Crystal; Symmetry; Case; Method; Remark; Result; experiment
rhombohedral ruthenium monosilicide (RuSi); R-3m, No. 166; -; PW91; -; mean density of states in a window of roughly ±0.4 eV centred on EF 0.168 states/eV per atom; -
rhombohedral scandium(III) telluride (Sc2Te3); R-3m, No. 166; -; HSE06; -; calculated energy gap 0.82 eV; -
arsenic(III) sulfide (As2S3); -; two-dimensional crystal; PBEsol; -; CBM depth below vacuum 3.41 eV; -
TaWMoN3; P3m1; neutral W vacancy, 24-atom cell; PBEsol; -; mean density of states in a window of roughly ±0.4 eV centred on EF 0.270 states/eV per atom; -
orthorhombic ordered Hf0.5Zr0.5O2; Pmmn, No. 59; (1 0 0)-oriented surface, 7.1 Å film; HSE06@PBE; -; calculated energy gap 5.43 eV; -
cubic ordered AuAl1.25Ga0.75; P-43m, No. 215; -; PBE; -; mean density of states in a window of roughly ±0.4 eV centred on EF 0.292 states/eV per atom; -
monoclinic ordered In0.8Al0.2P0.6Sb0.4; Cm, No. 8; (0 1 0)-oriented surface, 6.4 Å film; PBEsol; -; "mean NN distance 2.527 Å; distance between the top and bottom atomic planes of the slab 5.240 Å; shortest interatomic distance d_min 2.328 Å"; -
monoclinic ordered Ta0.5Nb1.5O5; Pm, No. 6; -; PBE; -; "volumetric mass density 4.111 g/cm³; mean NN distance 1.858 Å; a-axis lattice constant 5.750 Å; cell parameter along the b axis 3.594 Å; lattice constant c 12.11 Å; β (conventional cell) 90.03 deg"; -
ReCoP; Pnma; (010) surface, 3.8 Å film; PW91; doubtful: it includes the strain energy of another functional's geometry; E_surf 2.18 J/m2; -
rhombohedral ordered Mg0.4Zn0.6S; R3m, No. 160; (11-20)-oriented surface, 7.7 Å film; PBEsol; -; IP 6.19 eV; -
orthorhombic ordered Hf0.25Ti0.75NCl; Cmm2, No. 35; two-dimensional crystal, 2 layers; PBE+D3(BJ); doubtful; IP 6.55 eV; -
tetragonal LaPd2Sb2; P4/nmm, No. 129; calcium substituting for lanthanum (Ca_La), 1 in 6; PET-MAD-S 1.6 (machine-learned potential); -; ΔE_sub 0.97 eV; -
orthorhombic Hf2TiC3; Cmmm, No. 65; -; r²SCAN+rVV10; doubtful: it includes the strain energy of another functional's geometry; E_form -1.07 eV/atom; -
cubic molybdenum (Mo); Im-3m, No. 229; -; PBEsol; -; a-axis lattice constant 3.131 Å; a = 3.142 Å (bcc, X-ray diffraction)
trigonal TaMo3S4Se4; P3m1, No. 156; neutral selenium-site vacancy (V_Se) (site 2 of 4), 36-atom cell, from the pure elements; optB88-vdW; doubtful: it includes the strain energy of another functional's geometry; formation energy 2.70 eV; -
tetragonal ordered Sc0.5Al0.5N; P4/mmm, No. 123; -; HSE06; -; calculated energy gap 1.81 eV; -